Simulation summary

baddeleyite-type hafnium(IV) oxide, lanthanum–fluorine defect pair (La_Hf–Fᵢ) by HSE06 -> total spin moment for q = -2 0 μB
HfZrO4 in Pc, Sc on Hf's site next to a vacancy of O, an ordered alloy by HSE06 -> total spin moment for q = +2 1 μB, total spin moment for q = +1 0 μB, total spin moment for q = 0 1 μB, total spin moment for q = -1 0 μB, total spin moment for q = -2 1 μB, total spin moment for q = -3 0 μB
alpha-Al2O3 in R-3c, Ga on Al's site next to interstitial H by HSE06 (remark: some electrons of Ga_Al–H_i(-2) may be the host's own) -> total spin moment for q = -2 1 μB
zinc-blende gallium monoarsenide in F-43m, gallium–silicon defect pair (Ga_As–Si_As) by HSE06 (remark: another spin is within 0.1 eV) -> total spin moment for q = +1 2 μB
monoclinic zirconium(IV) oxide, silicon–tantalum defect pair (Si_Zr–Ta_Zr) by HSE06 (remark: some electrons of Si_Zr–Ta_Zr(-2) may be the host's own) -> total spin moment for q = -2 1 μB
CaF2 in Fm-3m, O on F's site next to O on F's site by HSE06 -> total spin moment for q = +2 2 μB, total spin moment for q = +1 1 μB, total spin moment for q = 0 0 μB, total spin moment for q = -2 0 μB
zinc-blende ZnSe, nitrogen–hydrogen defect pair (N_Se–Hᵢ) by HSE06 -> total spin moment for q = 0 0 μB
zinc-blende gallium monophosphide in F-43m, cadmium–cadmium defect pair (Cd_Ga–Cd_Ga) by HSE06 -> total spin moment for q = -1 1 μB, total spin moment for q = -2 0 μB
2H-MoS2 in P63/mmc, F on S's site next to O on S's site by HSE06 -> total spin moment for q = +1 0 μB, total spin moment for q = 0 1 μB, total spin moment for q = -1 0 μB
ZB indium monophosphide, beryllium–selenium defect pair (Be_In–Se_P) by HSE06 -> total spin moment for q = 0 0 μB
InGaZnO4 in P2/m, Al on Ga's site next to Mg on Zn's site, an ordered alloy by HSE06 -> total spin moment for q = 0 0 μB
wurtzite gallium mononitride, gallium–nitrogen divacancy (V_Ga–V_N) by HSE06 (remark: another spin is within 0.1 eV) -> total spin moment for q = +3 1 μB
β-trisilicon tetranitride, titanium substitutional on silicon by HSE06 -> total spin moment for q = 0 0 μB, total spin moment for q = -1 1 μB, total spin moment for q = -2 2 μB
monoclinic gallium sesquioxide, beryllium–lithium defect pair (Be_Ga–Li_Ga) by HSE06 (remark: the host may rearrange around Be_Ga–Li_Ga(+1)) -> total spin moment for q = +1 2 μB
hexagonal lanthanum sesquioxide in P-3m1, zirconium–vacancy defect pair (Zr_La–V_La) by HSE06 -> total spin moment for q = -2 0 μB, total spin moment for q = -3 1 μB
4H-carborundum, oxygen–oxygen defect pair (O_C–Oᵢ) by HSE06 -> total spin moment for q = +2 0 μB, total spin moment for q = 0 0 μB
elemental silicon-I, carbon–germanium defect pair (C_Si–Ge_Si) by HSE06 -> total spin moment for q = 0 0 μB
2H-aluminium nitride, boron–calcium defect pair (B_Al–Ca_Al) by HSE06 -> total spin moment for q = +1 2 μB, total spin moment for q = 0 1 μB, total spin moment for q = -1 0 μB
rutile titanium(IV) oxide in P4₂/mnm, gallium substitutional on titanium by HSE06 (remark: sensitive to the host's soft mode) -> total spin moment for q = +1 2 μB, total spin moment for q = 0 1 μB, total spin moment for q = -1 0 μB
alpha-quartz silicon(IV) oxide in P3₂21, hydrogen–hydrogen defect pair (Hᵢ–Hᵢ) by HSE06 (remark: H_i–H_i(+2) is lower with its parts further apart) -> total spin moment for q = +2 0 μB
Si2N2O in Cmc21, O on N's site next to interstitial H by HSE06 -> total spin moment for q = 0 0 μB
cubic Y2O3 in Ia-3, Al on Y's site next to a vacancy of Y by HSE06 -> total spin moment for q = -3 0 μB
cubic Sc2O3 in Ia-3, F on O's site next to Mg on Sc's site by HSE06 -> total spin moment for q = +1 1 μB, total spin moment for q = 0 0 μB